r2SCAN+rVV10 gives the band of the antisymmetric Si-C stretch of C bonded to four Si (mixed with the rock of SiH3 bonded to C; the higher in wavenumber of 2 such; 2 modes per cell) at the reacting site after the step Si2H6(g) → SiH3* + SiH3* (at the two atoms of one dimer (bare Si and bare C)) on otherwise H-covered Si(001)-2×1 (2.4 nm² cell) (remark: the product may have lower forms) a d_avg of the bonds involved in the stretching mode of 1.977 Å, a longitudinal interatomic force constant (Cartesian IFC) of the bond of 6.6 eV/Å² and an assigned motion's contribution to the vibrational band of 45 %.
DD-r2SCAN predicts that the magnesium-lithium pair (Mg_Si–Liᵢ) in α-quartz silicon dioxide (lowest-energy configuration for each charge state) (remark: the supercell may bias an open shell's anisotropy; not checked against measurements) has a lowest principal elastic dipole moment at charge 0 (positive sign: defect expands the lattice) of 0.2 eV, an intermediate eigenvalue of the elastic dipole tensor in charge state 0 (positive for lattice expansion) of 4.7 eV and a highest principal component of the elastic dipole tensor, P_max (charge state 0, positive for expansion of the host) of 10.6 eV.
LAK on r2SCAN geometries gives a Ga atom (bonded to 4 O; 3.85 Å from the defect) at interstitial H (charge -1; as H on metal; nearest metals Ga at 1.6 Å, Zn at 1.9 Å, Ga at 3.0 Å, Ga at 3.2 Å and Ga at 3.2 Å) in amorphous Ga-Zn oxide (Ga:Zn = 5:1) (remark: such values missed their lab check; a learned potential made the glass; usually not the lowest form at this charge) a ⁷¹Ga C_Q of 15.8 MHz.
r²SCAN gives Co at the coincidence interface of Mo(110) with Ti(0001) (one solute atom per 1.05 nm², matched at 15:14 surface cells, rotated by 0.4°, Ti strained by 1.4% and -0.6%) (remark: not checked against measurements; an idealized interface, with no sites tried inside the Ti; the partner has distorted; the host has moments that may be an artifact) an E_seg^FS, solute from a bulk substitutional site in Mo to the Mo fracture surface (negative = binding) of -0.47 eV.